DFT-PBE gives cubic perovskite ZrCaO3 a mean electron effective mass of 0.53 electron masses. DFT-PBEsol predicts that Mg3NAs in Pnma, orthorhombic (remark: doubtful: differences from other cells or methods may come from unequal k-meshes, smearings or other settings) has a mean electron effective mass of 0.19 electron masses. DFT-PBEsol predicts that SnSi2O6 in C2, monoclinic has a mean electron effective mass of 0.57 electron masses. DFT-PBEsol gives SnSiO4 in C2, monoclinic (-1.5% uniaxial strain parallel to [010]) a mean electron effective mass of 0.64 electron masses. DFT-PBE gives Sr6SiGeO2 in Pmma, orthorhombic ((001)-plane biaxial strain: +0.8%) (remark: doubtful: the gap is so narrow that the bands may be inverted) a mean electron effective mass of 0.11 electron masses. DFT-PBE gives Ge2SnTiO6 in Amm2, orthorhombic a mean electron effective mass of 0.66 electron masses. DFT-PBEsol gives InGaY2N4 in R3m, rhombohedral (fixed Y2ScInN4 cell) a mean electron effective mass of 0.31 electron masses. mBJ predicts that CdCsAs3O6 in R3, rhombohedral has a mean electron effective mass of 1.01 electron masses. DFT-PBEsol predicts that CuPt-ordered Ga2PAs (fixed Al2PAs cell) has a mean electron effective mass of 0.06 electron masses. vdW-DF-cx gives AlIn4P5 in R3m, rhombohedral (-2% uniaxial strain parallel to [0001]) a mean electron effective mass of 0.09 electron masses. DFT-PBEsol predicts that GeSi2O6 in C2, monoclinic ((001)-plane biaxial strain: +2%) has a mean electron effective mass of 0.53 electron masses. DFT-PBE predicts that a free-standing 2D crystal of H4MgCdO4 (biaxially strained in plane by +2%) has a mean electron effective mass of 0.49 electron masses. GLLB-SC gives SiO2 in P6_222, hexagonal ((10-10)-plane biaxial strain: -0.8%) a mean electron effective mass of 0.56 electron masses. Measurements on SiO2 (amorphous) find an electron mass of 0.5 m_e (film, tunnelling effective mass, thermally grown thin oxide, Fowler-Nordheim tunnelling). DFT (LDA) predicts that Ti3HfO8 in C222, orthorhombic (-1.2% uniaxial strain parallel to [010]) has a mean electron effective mass of 0.61 electron masses. PBE+D3(BJ) predicts that WSSe in P-6m2, hexagonal (remark: doubtful) has a mean electron effective mass of 0.44 electron masses. DFT-r2SCAN gives Ti2SrBaO6 in I4mm, tetragonal ((001)-plane biaxial strain: -2.4%) (remark: doubtful) a mean electron effective mass of 0.64 electron masses.